First-principles data

gaseous WCl5(OtBu)⁻ (doublet, anion of: (tert-butoxo)pentachlorotungsten) was studied in ωB97X-D3(BJ), where its minimum W–Cl distance between central atom and ligand equals 2.330 Å, its maximum W–Cl distance (central atom to ligand) equals 2.395 Å, its d(W–O) equals 1.799 Å, its smallest chlorine–tungsten–chlorine angle equals 87 degrees, its largest chlorine–tungsten–chlorine bond angle equals 178 degrees and its min ∠Cl-W-O equals 88 degrees.